Calculated properties

Q: What does rev-vdW-DF2 give for adsorbed Cl atom on δ-phase Ni2Si(100) (setting b < a < c) with Ni termination and a precoverage of 7.6 CH3 per nm² (surface cell area 1.05 nm²) (remark: the layer rearranges into a higher form than its reference, and a lower one may exist; the search may have missed a lower arrangement of the layer)?
A: The nearest-neighbour Cl_ads–Ni_surf distance is 2.16 Å.